Calculated properties

When La on Hf's site next to W on Hf's site in HfZrO4 (Pc) (polar orthorhombic phase, Hf and Zr in alternate (001) planes, charge -2, spin 3/2, about C1 symmetry, nucleus: W with 6 O at 2.07 to 2.19 Å, part of the defect and with the most spin) is calculated with r2SCAN on HSE06 geometries, the Voronoi spin population of the atom is 2.122 electrons. We ran HSE06 on r2SCAN geometries on a Ga atom (bonded to 4 O; 3.70 Å from the defect) at interstitial H (charge -1; as H on metal; nearest metals Ga at 1.6 Å, Ga at 2.9 Å, In at 3.4 Å, In at 3.4 Å and Ga at 3.5 Å) in amorphous In-Ga oxide (In:Ga = 1:5) (remark: such values missed their lab check; a learned potential made the glass; usually not the lowest form at this charge) and found that its quadrupole interaction constant C_Q of the ⁷¹Ga nucleus is 11.8 MHz. We ran harmonic transition-state theory on optB88-vdW//rev-vdW-DF2 on the decomposition of AlI3* to AlI2* + I* over Al/Ni-terminated NiAl(110) in the presence of coadsorbed PF3 (3.2 nm⁻²) (supercell area of 0.94 nm²) (remark: the same calculation in rev-vdW-DF2 missed its lab check on clean surfaces' barriers; the saddle has no imaginary mode on a rigid slab; the layer rearranges into a higher form than its reference, and a lower one may exist; any barrier to entering the layer is left out; an earlier saddle may be higher; may be too fast, as any rise to the separated fragments isn't counted) and found that its log10 of the reactive uptake coefficient at 300 °C, excluding site blocking by the layer is 0.0. We ran r2SCAN+rVV10//rev-vdW-DF2 on the conversion of surface-bound NH3 to surface-bound NH2 and one H adatom on Mo(110) with acac preadsorbed at an areal density of 1.7 nm⁻² (1.75 nm² cell, acac: acetylacetonate) (remark: not checked against measurements; the search may have missed a lower arrangement of the layer) and found that its energy of reaction with all species adsorbed separately is -1.07 eV. When an F atom (bonded to C, and to Ti of the surface) of intact adsorbed hexafluoroacetylacetone (enol) on pristine anatase TiO2(101) (adsorbed at a surface density of 0.86 × 10¹⁴ per cm²) is calculated with r2SCAN ΔSCF on r2SCAN+rVV10 geometries (remark: its lab check passed, but had no case like this; at best metastable, as a reacted form is lower), the F 1s core-level binding energy (CLBE, from the surface's pre-adsorption vacuum level, aligned to one measured peak) is 692.88 eV. We ran LAK ΔSCF on r2SCAN geometries on an O atom (bonded to 4 Hf at 2.04 to 2.56 Å; 3.2 Å from the defect's centre; 4.5 Å into the amorphous HfO2 from the electrode's outer plane) at F on O's site (1.8 Å into the amorphous HfO2 from the electrode's outer plane) in a stack of amorphous HfO2 capacitor with Ti3AlC(001) electrodes (remark: atoms' shifts narrowly missed their lab check; one small model of the interface; the stack's own moments are left out; the shift's zero is unsure by a few tenths of an eV) and found that its O 1s CLS vs. the mean BE 3–5.5 Å from the metal in defect-free a-HfO2 is -0.23 eV. When a wurtzite Ga0.67Sc0.33N(0001) film sandwiched between Ni-terminated NiAl(001) electrodes under short-circuit conditions (8-cation-plane film, minority cations ordered in zigzag chains, CsCl-prototype NiAl strained to the film's in-plane lattice, idealized abrupt single-domain geometry, layer index increasing along P) is calculated with r2SCAN+rVV10 (remark: not checked against measurements), the Bader charge averaged over the cations in cation plane 1 is 1.68 e, the Bader charge averaged over the cations in cation plane 2 is 1.69 e, the Bader charge averaged over the cations in cation plane 3 is 1.70 e, the Bader charge averaged over the cations in cation plane 4 is 1.70 e, the Bader charge averaged over the cations in cation plane 5 is 1.70 e and the Bader charge averaged over the cations in cation plane 6 is 1.70 e. We ran harmonic transition-state theory on optB88-vdW//rev-vdW-DF2 on the reaction SiH2Cl2* → SiH2Cl* + Cl* on Si-terminated PtSi(011) (axes b < a < c) precovered with 5.1 F per nm² (1.58 nm² cell) (remark: the same calculation in rev-vdW-DF2 missed its lab check on clean surfaces' barriers) and found that its decadic logarithm of the forward rate coefficient in s⁻¹ at 200 °C is -8.0, its decadic logarithm of the forward rate coefficient in s⁻¹ at 300 °C is -4.6, its decadic logarithm of the forward rate coefficient in s⁻¹ at 400 °C is -2.2 and its log10 of the reactive uptake coefficient at 300 °C, excluding site blocking by the layer is -16.7. When the point defect Os_i in CW2 (P-31m) is calculated with PBEsol on r2SCAN geometries (remark: not checked against measurements), the solution energy of Os relative to bulk Os is 6.11 eV. We ran DD-PBE0 on r2SCAN+rVV10 geometries on layered perovskite Sr5Ti4O13 (Ruddlesden-Popper) with 2 La and 2 Na in place of Sr for every 2 formula units (most stable of the configurations tested, unstressed, P1 space group) (remark: not checked against measurements; its symmetry isn't settled) and found that its theoretical bandgap is 3.64 eV. When the reaction HCl* → Cl* + H* on Si-terminated MnP-type RhSi(011) (axes b < a < c) precovered with 8.8 Cl per nm² (supercell area of 1.58 nm²) is calculated with RPBE//rev-vdW-DF2 (remark: the saddle has no imaginary mode on a rigid slab; it binds differently on the clean surface), the change in apparent activation energy relative to the clean surface, both measured from the gas phase is 1.06 eV. We ran ωB97X-D3(BJ) on the transition state of the gas-phase ligand exchange SnCl2 + GeH4 → SnHCl + GeH3Cl (singlet path) and found that its imaginary-mode wavenumber (magnitude) is 347 1/cm, its Sn–Ge bond length (additional bond between the reactants) is 3.25 Å, its Mayer bond index of the additional Sn–Ge bond joining the two reactants is 0.20 and its Hirshfeld group charge Q of the atoms originating from the first reactant is -0.06 e. When an ordered monolayer of the alkyne C10H18 (C-H* + R-C≡CH → C-CH=CHR*, R = octyl) on fully H-terminated diamond (111), i.e. one H atop each top-layer C (5.21 molecules/nm², 2 per cell) is calculated with optB88-vdW on rev-vdW-DF2 geometries (remark: not checked against measurements), the monolayer formation energy per molecule from the uncoated substrate and the vapor (negative values favorable) is -2.09 eV. We ran GGA-PBEsol on Ca/Zr co-doped SrTiO3 perovskite (1 Ca replacing Sr and 1 Zr replacing Ti per 8 f.u.) (SG P1, 1 SQS cell, unstressed, pc axes a ≤ b ≤ c) (remark: the same calculation in PBEsol on the r2SCAN+rVV10 structure missed its lab check) and found that its ε_∞,aa is 5.77, its clamped-ion permittivity along the b axis is 5.83 and its high-frequency relative permittivity parallel to the c axis is 5.72. We ran r2SCAN ΔSCF on HSE06 geometries on a Hf atom (bonded to 6 O at 2.00 to 2.23 Å; 2.7 Å from the defect's centre; 3.3 Å into the amorphous HfO2 from the interface) at an O vacancy (charge +2; 5.1 Å into the amorphous HfO2 from the interface) in a stack of a-HfO2 on a-Al2O3 (remark: atoms' shifts narrowly missed their lab check; one small model of the interface; includes a wider rearrangement of the stack; the frozen core made Hf's shifts 21% too large in test molecules) and found that its Hf 4f core-electron binding energy shift (ΔCEBE), zeroed at the interior average of the amorphous HfO2 film without the defect is 0.55 eV. When an O atom (of a hydroxyl; neighbours Zn at 1.98 Å (which has 4 O), Zn at 2.07 Å (4 O), Zn at 2.08 Å (4 O); H at 1.003 Å; 1.0 Å from the defect) at interstitial H (charge -1; as a hydroxyl; nearest metals Zn at 2.2 Å, Zn at 2.4 Å, Zn at 2.5 Å, Zn at 2.5 Å and Zn at 2.6 Å) in amorphous ternary oxide containing indium and zinc in a mole ratio of 1 to 2 is calculated with r²SCAN (remark: such values missed their lab check; a learned potential made the glass; it may ionize in a larger cell; metals trap two of the electrons, and in HSE06 such forms are almost never as stable as charge +1; includes a lasting rearrangement of the glass), the NQCC C_Q for ¹⁷O is -3.67 MHz and the EFG asymmetry parameter η is 0.16. We ran PBE0-D3(BJ) on r2SCAN+rVV10 geometries on the reaction Si-N + HBr → Si-Br + H-N of one molecule with one Si-N bond in Si4O5N2 in non-crystalline form (lowest located in a site search for this bond type) (remark: the same calculation in r2SCAN+rVV10 missed its lab check on reaction energies; a learned potential made the glass) and found that its ΔE_rxn (vs. free molecule + empty glass, negative = favourable) is -1.60 eV. When Si on Ge's site in Ge4Se3S (P-1) (an ordered alloy, on the 2i site with 1 S + 2 Se neighbours at a mean 2.53 Å) is calculated with DD-RSH-CAM, the only thermodynamically stable charge state is 0.00 e. We ran harmonic transition-state theory on optB88-vdW//rev-vdW-DF2 on SiH2I2* → SiHI2* + H* over Si-terminated tetragonal MoSi2(112) in the presence of 9.7 CO per nm² (supercell area of 1.24 nm²) (remark: the same calculation in rev-vdW-DF2 missed its lab check on clean surfaces' barriers; the layer has a lower arrangement that the search missed; the surface itself rearranges; counts from the reactant's rearranged layer; the top may be too high, as its layer is in a higher form than the reactant's; may include a further rebuilding of the surface) and found that its log10 of the reactive uptake coefficient at 300 °C, excluding site blocking by the layer is -29.9. We ran r²SCAN on a Zn atom (bonded to 4 O; 3.86 Å from the defect) at interstitial H (charge -1; as H on metal; nearest metals Ga at 1.7 Å, Zn at 2.2 Å, In at 2.2 Å, Zn at 2.8 Å and In at 3.1 Å) in a-In–Ga–Zn–O with cation ratio In:Ga:Zn = 1:1:2 (remark: not checked against measurements; a learned potential made the glass; usually not the lowest form at this charge; without the cell's charged background, about 0.2 eV higher per unit of positive charge; with the core hole its sign may differ) and found that its initial-state Zn 1s core-level shift (CLS) from the mean Zn binding energy in the defect-free film is 0.00 eV and its initial-state ΔBE(Zn 1s) vs. the same atom without the defect is -0.09 eV. When an intermediate in the gas-phase exchange of ligands between WO(CH3)3F and Al(CH3)3 to give WO(CH3)4 and Al(CH3)2F (singlet state, after bond formation but before bond cleavage) is calculated with ωB97M-V//ωB97X-D3(BJ) (ωB97X-V for some structures) (remark: not checked against measurements), the enthalpy change from the free reactants at 298 K is -86.5 kJ mol⁻¹. When an O atom (bonded to 1 Ga and 2 Zn; 3.13 Å from the defect) at interstitial H (charge -1; as a hydroxyl; nearest metals Zn at 2.4 Å, Ga at 2.4 Å, Ga at 2.4 Å, Zn at 2.5 Å and Ga at 2.6 Å) in amorphous ternary oxide containing gallium and zinc in a mole ratio of 2 to 1 is calculated with r²SCAN (remark: not checked against measurements; a learned potential made the glass; metals trap two of the electrons; includes a lasting rearrangement of the glass; without the cell's charged background, about 0.2 eV higher per unit of positive charge; with the core hole its sign may differ), the initial-state O 1s core-level shift (CLS) from the mean O binding energy in the defect-free film is -0.31 eV and the initial-state ΔBE(O 1s) vs. the same atom without the defect is 0.28 eV. We ran r2SCAN+rVV10 on isolated Y atom on defective free-standing ML 1H-MoTe2 (one V_Te, upper Te sublayer) (as adsorbed, incident from above) and found that its electrons lost by Y according to Bader charge analysis is 1.49 e, its Y magnetic moment (Hirshfeld) is 0.14 μB, its M_tot is 1 μB, its shortest Y-Mo distance is 2.90 Å and its shortest Y-Te distance is 3.33 Å. We ran HISS + one-dimensional multiphonon theory with HSE06 coupling on a vacancy of F in CaF2 (Fm-3m) (net spin 1 μB at charge 0 and 0 μB at charge -1) (remark: near or past the s-wave limit, so it only shows fast capture; such values missed their lab check badly, and real capture can be far faster) and found that its electron capture cross section by direct multiphonon emission at 300 K for the defect in charge state 0 is 8.4e-14 cm².